Calculated properties

LAK gives monoclinic iron phosphorus trisulfide (C2/m, monoclinic) (on the r2SCAN+rVV10 structure) a calculated direct band gap of 0.70 eV.